## Sr2Pt4Si3 [I-4m2], -2% biaxial strain in the (100) plane
GGA-PBEsol results
reflectivity R(λ = 589 nm): 49.16 %
RI at 589 nm: 2.666
extinction coefficient at 589 nm: 2.745
RI at 193 nm: 1.536
extinction coefficient at 193 nm: 1.554

## yttrium aluminum chloride YAlCl6 [C2]
r²SCAN+rVV10 results
remark: doubtful: it includes the strain energy of another functional's geometry
heat of formation: -2.23 eV atom⁻¹

## PbSi7C3Ge5 [R3m], pressure: 8 GPa
HSE12 results
V/N: 16.7 A^3/atom

## lanthanum copper oxide La3Cu2O7 [I4/mmm]
PBEsol+DMFT results
maximum dynamically screened moment of a d shell in the paramagnetic state: 0.199 μB
maximum instantaneous local moment of a d shell: 0.933 μB
mass enhancement m*/m: 1.715

## Mn-Ru compound MnRu3 [Pmmn]
SevenNet-0 (machine-learned potential) results
incompressibility: 277 GPa

## NaYPo2 [R-3m]
HSE results
remark: doubtful: it includes the strain energy of another functional's geometry
heat of formation: -1.30 eV atom⁻¹

## Ti3SSe3Te2 [P3m1]
TM results
remark: doubtful: it includes the strain energy of another functional's geometry
heat of formation: -1.08 eV atom⁻¹

## Mn-Fe-Co-Ga compound MnFeCo4Ga2 [R3m], R3m site ordering, fraction of unlike pairs = 50%
r²SCAN results
density: 8.721 g/cm3
nearest-neighbor distance averaged over all atoms: 2.444 Å

## C6H4F4I2N2 [P-1]
SevenNet-0+D3(BJ) (machine-learned potential) results
heat of formation: -0.48 eV atom⁻¹

## AsOFCl2 [P21/c], at 1 GPa
rev-vdW-DF2 results
electron effective mass m*: 0.79 m₀

## alpha-CsPbBr3
GGA-PBEsol results
incompressibility: 22 GPa
expt.: CsPbBr3 (Pnma): bulk modulus = 15.5 GPa

## hafnium zirconium titanium nitride Hf2ZrTiN4 [Pmmm]
GGA-PBEsol results
lowest q = 0 optical phonon frequency ν_opt (minus sign if imaginary): 119.0 1/cm

## Ti-Bi compound TiBi [Pm-3m]
GGA-PBEsol results
density of electronic states g(E) within roughly 0.2 eV on either side of the Fermi level: 1.372 states/eV per atom
average Fermi velocity: 3.236 10⁵ m/s

## Ba3P2O2S6 [P-3m1]
evGW0@r²SCAN results
computed minimum direct band gap: 4.077 eV

## C16H14IN3S2 [P1]
HSE06+D3(BJ) results
remark: doubtful: it includes the strain energy of another functional's geometry
heat of formation: 0.02 eV atom⁻¹

## cesium gold hydride Cs2AuH5 [I4mm], under biaxial strain of -2% in the (001) plane
r²SCAN results
direction-averaged hole mass mh (harmonic mean): 1.389 m₀
strain-induced change in total energy: 0.994 meV/atom
half-trace of the in-plane stress tensor (compression negative): -0.348 GPa